Calculated properties

| compound | symmetry | system | functional | remark | result |
|---|---|---|---|---|---|
| (010) Ru2LaB2 surface | Fddd | slab thickness = 9.1 Å | PBEsol | - | work function 4.05 eV |
| ZnNbTi2 | I4/mmm | - | TM | doubtful: it includes the strain energy of another functional's geometry | energy of formation -0.07 eV per atom |
| Ge4Si9C | Cm | - | r²SCAN | - | bulk modulus 95 GPa |
| NbTi4C4 | I4/m | silicon on the carbon site, 1 out of 16 | HSE06 | - | density of states within about 0.4 eV of the Fermi level 0.294 states/eV per atom |
| InMg5 | C2/m | - | LDA | doubtful | density of states within about 0.4 eV of the Fermi level 0.399 states/eV per atom |
| kotulskite (PdTe) | P63/mmc | I substituting for Te, 1 in 16 | r2SCAN+SOC | - | density of states within about 0.4 eV of the Fermi level 0.517 states/eV per atom |
| (101) Y2CaO2 surface | I4/mmm | slab thickness = 11.3 Å | r²SCAN | - | mean distance to the nearest neighbour 2.472 Å; distance between the film's outermost nuclei 9.772 Å; shortest distance between two atoms 2.136 Å |
| AlZn4Cu3Y2 | P-4m2 | neutral aluminum-on-yttrium antisite defect, 40-atom host supercell | PBEsol | doubtful: it relaxed to a cell whose proportions differ from the given one's by over 8% | density of states within about 0.4 eV of the Fermi level 0.479 states/eV per atom |
| Mo4HfSc | F-43m | neutral vacancy on the scandium sublattice, 24-atom supercell, elemental reference states | HSE06 | doubtful: it includes the strain energy of another functional's geometry | defect formation energy 5.90 eV |
| SnZnYb | - | slab cut parallel to the (11-20) plane, approximately 9 Å thick, with Si on the outermost Sn sites | PBEsol | - | mean distance to the nearest neighbour 2.684 Å; height between the outermost atoms 7.077 Å; distance from a replaced site to the nearest atom of the rest of the film 2.487 Å |
| (11-20) HgCaBr2 surface | R-3m | slab thickness = 10.4 Å | HISS | - | calculated smallest direct gap 3.612 eV |
| (100) Cu4PdPt4 surface | I4/mmm | slab thickness = 8.0 Å | PBEsol | - | work function 5.04 eV |
| GaAlNi8V2 | P-1 | - | r²SCAN | - | density 8.241 g/cm³; mean distance to the nearest neighbour 2.461 Å; lattice constant a 4.406 Å; lattice constant b 5.158 Å; lattice constant c 6.503 Å; mean distance from Al to its 12 nearest neighbours 2.514 Å |
| SnSi8C | Cm | neutral vacancy on the silicon sublattice (site 7 of 8), 30-atom supercell, elemental reference states | PET-MAD-S 1.6 (machine-learned potential) | - | defect formation energy 1.18 eV |
| FeTeS | P2/m | - | PBEsol | - | density of states within about 0.4 eV of the Fermi level 0.662 states/eV per atom |
| TaAs2 | - | (101) film, about 10 Å thick | N12 | - | calculated band gap 0.00 eV |